First-principles data

compound  symmetry  method  result
Mn2Nb20O17  I4/mmm  r²SCAN  density 7.25 g/cc; ΔE vs. competing phases 45 meV/atom; cohesive energy Ec 6.59 eV per atom; DOS(EF) 0.44 per eV per atom
intermetallic Mg2CrBi  P4mm  r2SCAN+rVV10  density 5.96 g/cc; ΔE vs. competing phases 64 meV/atom; cohesive energy Ec 2.61 eV per atom; DOS(EF) 0.23 per eV per atom
Ni2ZnGe  Fm-3m  r²SCAN  density 8.99 g/cc; ΔE vs. competing phases 49 meV/atom; cohesive energy Ec 3.87 eV per atom; DOS(EF) 0.44 per eV per atom
Cs3AgI2 (cesium silver iodide)  P-3m1  r²SCAN  density 4.40 g/cc; ΔE vs. competing phases 50 meV/atom; cohesive energy Ec 2.38 eV per atom